Relaxed structures from a DFT study of the reaction OMe* + H* → MeOH (ligand's removal by adsorbed hydrogen; following MeOH → OMe* + H*) on bare Co(0001)

They can include metastable forms and reference structures, such as a clean host or a free molecule. Learned potentials proposed many of the starting structures, and made any amorphous part.

A slab (CCo64H4O, net moment 115.5 μB), relaxed in r2SCAN+rVV10 with the first 32 atoms held:
70
Lattice="9.8533 0 0 -4.9267 8.5332 0 0 0 22.5" pbc="T T F"
Co 0 1.422 6
Co 2.463 1.422 6
Co 4.927 1.422 6
Co 7.39 1.422 6
Co -1.232 3.555 6
Co 1.232 3.555 6
Co 3.695 3.555 6
Co 6.158 3.555 6
Co -2.463 5.689 6
Co 0 5.689 6
Co 2.463 5.689 6
Co 4.927 5.689 6
Co -3.695 7.822 6
Co -1.232 7.822 6
Co 1.232 7.822 6
Co 3.695 7.822 6
Co 1.232 0.711 8.001
Co 3.695 0.711 8.001
Co 6.158 0.711 8.001
Co 8.622 0.711 8.001
Co 0 2.844 8.001
Co 2.463 2.844 8.001
Co 4.927 2.844 8.001
Co 7.39 2.844 8.001
Co -1.232 4.978 8.001
Co 1.232 4.978 8.001
Co 3.695 4.978 8.001
Co 6.158 4.978 8.001
Co -2.463 7.111 8.001
Co 0 7.111 8.001
Co 2.463 7.111 8.001
Co 4.927 7.111 8.001
Co 7.386 1.423 10.043
Co 1.228 3.557 10.041
Co 6.153 3.559 10.044
Co -0.004 5.692 10.041
Co 0.003 1.421 10.053
Co 2.456 1.419 10.061
Co 4.914 1.42 10.052
Co -1.237 3.557 10.059
Co 3.69 3.572 10.053
Co -2.467 5.699 10.053
Co 2.464 5.693 10.115
Co 4.917 5.697 10.117
Co -3.711 7.817 10.061
Co -1.242 7.826 10.062
Co 1.238 7.817 10.052
Co 3.693 7.817 10.116
Co 1.224 0.71 12.021
Co 3.702 0.72 11.987
Co 6.153 0.702 11.97
Co 8.604 0.761 11.965
Co 0.002 2.838 11.972
Co 2.461 2.848 11.967
Co 7.383 2.844 11.978
Co 4.913 2.85 11.972
Co 6.19 4.943 11.966
Co -1.239 4.987 11.971
Co 1.186 4.954 11.964
Co -2.471 7.11 12.018
Co -0.001 7.112 11.965
Co 3.699 4.959 12.115
Co 2.446 7.13 12.111
Co 4.939 7.12 12.157
H -3.627 7.862 13.105
O 3.639 6.376 13.473
C 3.631 6.377 14.9
H 4.511 5.841 15.261
H 2.725 5.881 15.253
H 3.653 7.409 15.256

A slab (CCo64H4O, net moment 115.3 μB), relaxed in r2SCAN+rVV10 with the first 32 atoms held:
70
Lattice="9.8533 0 0 -4.9267 8.5332 0 0 0 22.5" pbc="T T F"
Co 0 1.422 6
Co 2.463 1.422 6
Co 4.927 1.422 6
Co 7.39 1.422 6
Co -1.232 3.555 6
Co 1.232 3.555 6
Co 3.695 3.555 6
Co 6.158 3.555 6
Co -2.463 5.689 6
Co 0 5.689 6
Co 2.463 5.689 6
Co 4.927 5.689 6
Co -3.695 7.822 6
Co -1.232 7.822 6
Co 1.232 7.822 6
Co 3.695 7.822 6
Co 1.232 0.711 8.001
Co 3.695 0.711 8.001
Co 6.158 0.711 8.001
Co 8.622 0.711 8.001
Co 0 2.844 8.001
Co 2.463 2.844 8.001
Co 4.927 2.844 8.001
Co 7.39 2.844 8.001
Co -1.232 4.978 8.001
Co 1.232 4.978 8.001
Co 3.695 4.978 8.001
Co 6.158 4.978 8.001
Co -2.463 7.111 8.001
Co 0 7.111 8.001
Co 2.463 7.111 8.001
Co 4.927 7.111 8.001
Co 1.223 3.558 10.044
Co 3.694 3.561 10.043
Co -0.007 5.693 10.042
Co 4.923 5.691 10.048
Co 1.227 7.828 10.042
Co 0.007 1.42 10.051
Co 2.461 1.421 10.106
Co 4.91 1.419 10.05
Co 7.386 1.431 10.051
Co -1.243 3.561 10.053
Co 6.156 3.563 10.061
Co -2.469 5.708 10.067
Co 2.459 5.693 10.061
Co -3.694 7.827 10.123
Co -1.248 7.825 10.121
Co 3.695 7.824 10.053
Co 6.15 0.715 11.971
Co 8.628 0.712 11.967
Co -0.01 2.845 11.968
Co 4.925 2.838 11.967
Co 7.385 2.848 11.982
Co 2.46 2.896 11.962
Co -1.236 4.986 11.974
Co 1.22 4.98 11.976
Co 3.684 4.969 11.979
Co 6.156 4.973 12.01
Co 0.026 7.091 11.965
Co 2.457 7.12 11.974
Co 4.874 7.086 11.999
Co 1.202 0.743 12.098
Co 3.718 0.712 12.101
Co -2.468 7.1 12.183
H 6.062 6.315 13.04
O 2.458 0.114 13.467
C 2.434 0.149 14.892
H 2.42 1.188 15.225
H -3.39 8.167 15.244
H -1.603 8.182 15.278

A slab (CCo64H4O, net moment 115 μB), relaxed in r2SCAN+rVV10 with the first 32 atoms held:
70
Lattice="9.8533 0 0 -4.9267 8.5332 0 0 0 22.5" pbc="T T F"
Co 0 1.422 6
Co 2.463 1.422 6
Co 4.927 1.422 6
Co 7.39 1.422 6
Co -1.232 3.555 6
Co 1.232 3.555 6
Co 3.695 3.555 6
Co 6.158 3.555 6
Co -2.463 5.689 6
Co 0 5.689 6
Co 2.463 5.689 6
Co 4.927 5.689 6
Co -3.695 7.822 6
Co -1.232 7.822 6
Co 1.232 7.822 6
Co 3.695 7.822 6
Co 1.232 0.711 8.001
Co 3.695 0.711 8.001
Co 6.158 0.711 8.001
Co 8.622 0.711 8.001
Co 0 2.844 8.001
Co 2.463 2.844 8.001
Co 4.927 2.844 8.001
Co 7.39 2.844 8.001
Co -1.232 4.978 8.001
Co 1.232 4.978 8.001
Co 3.695 4.978 8.001
Co 6.158 4.978 8.001
Co -2.463 7.111 8.001
Co 0 7.111 8.001
Co 2.463 7.111 8.001
Co 4.927 7.111 8.001
Co -0.006 1.424 10.053
Co 2.465 1.416 10.065
Co 4.915 1.417 10.068
Co 7.385 1.425 10.054
Co -1.237 3.558 10.054
Co 1.224 3.556 10.051
Co 3.692 3.561 10.055
Co 6.156 3.564 10.059
Co -2.464 5.7 10.077
Co -0.009 5.701 10.065
Co 2.462 5.691 10.055
Co 4.921 5.691 10.067
Co -3.69 7.824 10.075
Co -1.24 7.822 10.11
Co 1.217 7.823 10.067
Co 3.695 7.824 10.059
Co 1.2 0.743 11.969
Co 6.187 0.732 11.972
Co 8.618 0.7 11.979
Co 0.002 2.849 11.981
Co 2.461 2.849 11.972
Co 4.926 2.851 11.971
Co 7.375 2.853 11.981
Co -1.223 4.94 11.97
Co 1.231 4.979 11.971
Co 3.679 4.971 11.987
Co 6.152 4.976 12.017
Co 2.465 7.112 11.97
Co 4.918 7.112 12.013
Co 3.688 0.766 12.066
Co -2.514 7.087 12.099
Co 0.043 7.084 12.065
H 6.081 6.36 13.064
O -1.198 7.843 13.389
C -1.211 7.832 14.815
H -1.189 6.798 15.165
H -2.121 8.322 15.167
H -0.335 8.368 15.186

A slab (CCo64H4O, net moment 115 μB), relaxed in r2SCAN+rVV10 with the first 32 atoms held:
70
Lattice="9.8533 0 0 -4.9267 8.5332 0 0 0 22.5" pbc="T T F"
Co 0 1.422 6
Co 2.463 1.422 6
Co 4.927 1.422 6
Co 7.39 1.422 6
Co -1.232 3.556 6
Co 1.232 3.556 6
Co 3.695 3.556 6
Co 6.158 3.556 6
Co -2.463 5.689 6
Co 0 5.689 6
Co 2.463 5.689 6
Co 4.927 5.689 6
Co -3.695 7.822 6
Co -1.232 7.822 6
Co 1.232 7.822 6
Co 3.695 7.822 6
Co 1.232 0.711 8.001
Co 3.695 0.711 8.001
Co 6.158 0.711 8.001
Co 8.622 0.711 8.001
Co 0 2.844 8.001
Co 2.463 2.844 8.001
Co 4.927 2.844 8.001
Co 7.39 2.844 8.001
Co -1.232 4.978 8.001
Co 1.232 4.978 8.001
Co 3.695 4.978 8.001
Co 6.158 4.978 8.001
Co -2.463 7.111 8.001
Co 0 7.111 8.001
Co 2.463 7.111 8.001
Co 4.927 7.111 8.001
Co -0.006 1.425 10.053
Co 2.465 1.416 10.064
Co 4.914 1.417 10.068
Co 7.384 1.425 10.054
Co -1.238 3.558 10.053
Co 1.223 3.557 10.051
Co 3.691 3.561 10.054
Co 6.155 3.564 10.058
Co -2.465 5.701 10.076
Co -0.01 5.701 10.064
Co 2.461 5.691 10.054
Co 4.92 5.691 10.068
Co -3.691 7.824 10.074
Co -1.24 7.822 10.11
Co 1.216 7.823 10.067
Co 3.694 7.824 10.058
Co 1.2 0.743 11.969
Co 6.186 0.732 11.972
Co 8.618 0.7 11.979
Co 2.46 2.848 11.971
Co 4.926 2.85 11.971
Co 0.002 2.85 11.982
Co 7.374 2.854 11.98
Co -1.223 4.941 11.969
Co 1.23 4.979 11.971
Co 3.678 4.972 11.987
Co 6.15 4.976 12.016
Co 2.465 7.114 11.97
Co 4.917 7.113 12.013
Co 3.686 0.766 12.065
Co -2.515 7.087 12.099
Co 0.041 7.083 12.064
H 6.08 6.36 13.065
O -1.197 7.844 13.389
C -1.216 7.834 14.815
H -1.223 6.8 15.165
H -2.114 8.349 15.163
H -0.327 8.346 15.19
